r2SCAN+rVV10 predicts that a free-standing (001) slab of monoclinic (P21/c) HfO2 with 6 cation layers (2×1 cell, bare, doped with 1 La for Hf and 1 interstitial H per 53 Å² cell, dopants in the second cation layer) (remark: not checked against measurements; includes a lasting rearrangement of the host; includes a move of the H to the surface) has a mean CN_eff(La) of 5.0, a mean La–ligand bond length of 2.337 Å, a mean net atomic charge of La from Bader analysis of 2.15 e, a smallest La-to-H distance r_min of 2.81 Å and an average bond vector change in regions remote from the dopants of 0.04 Å.